[PBE+D3(BJ)] Al1 Cl3 in C2/m, freestanding sheet, 2 monolayers: electron affinity (EA) = 2.51 eV
[HSE06] tiemannite (HgSe), (110) face, film 20.0 angstroms in thickness: electron affinity (EA) = 5.30 eV
[PBE] phenacite-type Ge3N4(0001) slab, film 6.2 angstroms in thickness: electron affinity (EA) = 5.20 eV
[LDA] C1 Ge2 Si1(11-20) slab in R3m, film 3.5 angstroms in thickness: electron affinity (EA) = 4.37 eV